Simulation summary

When Li6BeSi2 (P-6m2) is calculated with r2SCAN, the net moment is 0.00 μB/atom.
We ran r2SCAN+rVV10 on potassium aluminate (P4_12_12) and found that its net moment is 0.00 μB/atom.
We ran r2SCAN on Pd1 Rh1 Th4 (I422) and found that its net moment is 0.00 μB/atom.
When Hg3 O4 S1 (Cm) is calculated with r2SCAN+rVV10, the net moment is 0.00 μB/atom.
When Ba2AgAuP2 (P-6m2) is calculated with r2SCAN+rVV10, the net moment is 0.00 μB/atom.
We ran r2SCAN on ferroelectric RbH2AsO4 and found that its net moment is 0.00 μB/atom.
When Br2 Cd1 F8 (P4/mcc) is calculated with r2SCAN+rVV10, the net moment is 0.00 μB/atom.
When Sc2Zr2C3 (Cmmm) is calculated with r2SCAN+rVV10, the net moment is 0.00 μB/atom.
When C2 Sc1 W1 (P6_3/m) is calculated with PBEsol, the net moment is 0.00 μB/atom.
When cadmium hydroxybromide (R3m) is calculated with r2SCAN+rVV10, the net moment is 0.00 μB/atom.
We ran r2SCAN on Na8Sb2S9 (P-3m1) and found that its net moment is 0.00 μB/atom.
We ran r2SCAN+D4 on B1 Cl2 Zr2 (P-3m1) and found that its net moment is 0.00 μB/atom.